First-principles data

We ran HSE on SnC [P42/mnm] and found that its theoretical band gap is 1.9 eV.
We ran r²SCAN on triclinic NaAgHgSiSeTe3 [P1, no. 1] and found that its energy of formation is -0.4 eV per atom.